Simulation summary

1. ZrPd₃Ge₂ in Pmc2₁: DFT (r2SCAN) unscreened intraband plasma energy 2.70 eV, minimum principal-axis bare plasma energy ħω_p,min 2.43 eV, lowest plasmon energy ħω_pl 16.42 eV, solar absorptivity of the opaque material 47 %, luminous transmittance of a 10 nm thick film 27 %, energy width ΔE of the hyperbolic window 0.00 eV
2. Y₅Ir₄Au in P4/mmm: DFT (r2SCAN) unscreened intraband plasma energy 4.25 eV, minimum principal-axis bare plasma energy ħω_p,min 4.17 eV, lowest plasmon energy ħω_pl 11.30 eV, localised surface plasmon Q factor (−ε_1/ε_2) for 633 nm light 1.0, solar absorptivity of the opaque material 37 %, luminous transmittance of a 10 nm thick film 50 %
3. Ta₆Al₇ in R-3m: DFT (r2SCAN) unscreened intraband plasma energy 3.66 eV, minimum principal-axis bare plasma energy ħω_p,min 3.27 eV, lowest plasmon energy ħω_pl 19.52 eV, solar absorptivity of the opaque material 41 %, luminous transmittance of a 10 nm thick film 19 %, energy width ΔE of the hyperbolic window 0.00 eV
4. WMo₂ in Cmmm: DFT (r2SCAN) unscreened intraband plasma energy 7.36 eV, minimum principal-axis bare plasma energy ħω_p,min 7.15 eV, lowest plasmon energy ħω_pl 15.44 eV, solar absorptivity of the opaque material 35 %, luminous transmittance of a 10 nm thick film 15 %, energy width ΔE of the hyperbolic window 0.00 eV
5. V₂H in I4₁/amd: DFT (r2SCAN) unscreened intraband plasma energy 5.19 eV, minimum principal-axis bare plasma energy ħω_p,min 4.51 eV, lowest plasmon energy ħω_pl 8.73 eV, solar absorptivity of the opaque material 40 %, luminous transmittance of a 10 nm thick film 17 %, energy width ΔE of the hyperbolic window 0.00 eV
6. Pt₅Zn₄Ga in P4/mmm: DFT (r2SCAN) unscreened intraband plasma energy 7.13 eV, minimum principal-axis bare plasma energy ħω_p,min 6.43 eV, lowest plasmon energy ħω_pl 15.90 eV, localised surface plasmon Q factor (−ε_1/ε_2) for 633 nm light 0.40, solar absorptivity of the opaque material 35 %, luminous transmittance of a 10 nm thick film 34 %
7. Ir₅Zn in P4/mmm: DFT (r2SCAN) unscreened intraband plasma energy 7.16 eV, minimum principal-axis bare plasma energy ħω_p,min 5.47 eV, localised surface plasmon Q factor (−ε_1/ε_2) for 633 nm light 0.36, solar absorptivity of the opaque material 25 %, luminous transmittance of a 10 nm thick film 11 %, energy width ΔE of the hyperbolic window 0.00 eV
8. BaIrIn3 in I4mm: DFT (r2SCAN) unscreened intraband plasma energy 4.46 eV, minimum principal-axis bare plasma energy ħω_p,min 3.84 eV, lowest plasmon energy ħω_pl 10.99 eV, localised surface plasmon Q factor (−ε_1/ε_2) for 633 nm light 0.65, solar absorptivity of the opaque material 39 %, luminous transmittance of a 10 nm thick film 41 %
9. CaMg4Sn5 in P4/mmm: DFT (r2SCAN) unscreened intraband plasma energy 7.98 eV, minimum principal-axis bare plasma energy ħω_p,min 5.74 eV, lowest plasmon energy ħω_pl 12.92 eV, localised surface plasmon Q factor (−ε_1/ε_2) for 633 nm light 2.9, solar absorptivity of the opaque material 18 %, luminous transmittance of a 10 nm thick film 42 %
10. LaAgBiO in P4/nmm: DFT (r2SCAN) unscreened intraband plasma energy 4.14 eV, minimum principal-axis bare plasma energy ħω_p,min 0.41 eV, lowest plasmon energy ħω_pl 1.85 eV, optical transparency window width ΔE above the plasmon 0.00 eV, solar absorptivity of the opaque material 54 %, luminous transmittance of a 10 nm thick film 71 %
11. LaNiN in P4₂/mmc: DFT (r2SCAN) unscreened intraband plasma energy 1.81 eV, minimum principal-axis bare plasma energy ħω_p,min 1.67 eV, lowest plasmon energy ħω_pl 12.63 eV, solar absorptivity of the opaque material 56 %, luminous transmittance of a 10 nm thick film 31 %, energy width ΔE of the hyperbolic window 0.00 eV
12. HoNi₁₀Si₂ in P4/nmm: DFT (r2SCAN) unscreened intraband plasma energy 2.57 eV, minimum principal-axis bare plasma energy ħω_p,min 2.25 eV, lowest plasmon energy ħω_pl 15.83 eV, localised surface plasmon Q factor (−ε_1/ε_2) for 633 nm light 0.24, solar absorptivity of the opaque material 36 %, luminous transmittance of a 10 nm thick film 20 %